Computed values

* K₂P₂Ti (space group P-4m2, no. 115): DFT (r2SCAN) volume 26.2 Å³ per atom